Computed values

| Crystal | System | Method | Remark | Bare-substrate work function [eV] |
|---|---|---|---|---|
| bare Al(111) | ordered monolayer of the sulfonic acid C18H38O3S (R-SO3H → RSO3* + ½ H2, R = octadecyl), 3.63 molecules per nm², 1 per cell | BEEF-vdW on rev-vdW-DF2 geometries | not checked against measurements | 4.29 |